Calculated properties

When substitutional W on the Sc site at the Al₃Sc(111)/Ti(0001) coincidence interface (one solute per 0.87 nm² of interface, lattice-matched at 1:4 surface cells with a 0° twist, mismatch strain of -1.6% and -1.6% taken up by Ti) is calculated with r²SCAN (remark: not checked against measurements; an idealized interface, with no sites tried inside the Ti; the conductor would break within itself first), the free surface segregation energy, substitutional bulk Al₃Sc reference, solute at the Ti fracture surface, negative for binding is 3.06 eV.
When substitutional Sc on the Al site at the Al₃Sc(111)/Ru(0001) coincidence interface (one antisite atom per 0.87 nm², matched at 3:13 surface cells, rotated by 16.1°, Ru strained by 2.7% and 2.7%) is calculated with r²SCAN (remark: not checked against measurements; an idealized interface, with no sites tried inside the Ru; the conductor would break within itself first), the free-surface segregation energy from a substitutional site in bulk Al3Sc (negative if bound) (antisite atom on the Ru fracture surface) is -1.11 eV.